Calculated properties

According to BEEF-vdW on rev-vdW-DF2 geometries, an ordered monolayer of the alkyne C14H26 (R-C≡CH → RCC* + ½ H2, R = dodecyl) on bare Pt(111) (4.28 molecules per nm², 2 per cell) (remark: not checked against measurements) has a ΔE<sub>rxn</sub> per molecule (vs uncoated surface + gas, negative if favourable) of -1.40 eV and a substrate workfunction (WF) before SAM deposition of 5.92 eV.